Simulation summary

Cr3Y2Si4 (Cmcm), double counting: fixed, bands: pbesol, kelvin: 600 by PBEsol+DMFT at 600 K with a fixed double counting => relative DMFT spectral weight of the magnetic ions at the poorer gap edge (taken as 0 for no gap or a gap set by a wide band) 0.00 %
VCo2O4 (Cm) by r²SCAN+U => magnetization M 0.57 μ_B/atom; vs measured: VCo2O4 (spinel, Fd-3m): saturation moment per atom = 0.03 μB (4 K)
Cu3LaSr2O6 (Pmma) by HSE06 hybrid DFT => maximum local moment m_max 0.67 μ_B, net magnetization 0.00 T
Bi2AlNaCs2 (Ibam) by r2SCAN meta-GGA => magnetization M 0.00 μ_B/atom
Al6CuPd3Fe2 (P4/mmm), (110) surface by r2SCAN meta-GGA => E_vac − EF 4.78 eV
Ba6Si2OS (P21/c) by r²SCAN+rVV10 => energy relative to competing phases 52 meV atom⁻¹
Mn2CoZn (P42/mnm), (310) surface by r2SCAN meta-GGA => E_vac − EF 4.15 eV
La2Th2Pu (R-3m) by r²SCAN+rVV10 => formation energy from the elements 0.03 eV atom⁻¹
WFePt2 (I4/mmm) by r2SCAN meta-GGA => calculated energy gap 0.00 eV
Fe3Mg8Cu9Sb4O27 (P321) by r²SCAN+U (remark: the magnetic order is undecided) => magnetization M 0.10 μ_B/atom
NiMo8Zr18Si (P-6m2) by r2SCAN meta-GGA => magnetization M 0.00 μ_B/atom
CuYTeS (Pnma) by r²SCAN+rVV10 => formation energy from the elements -1.33 eV atom⁻¹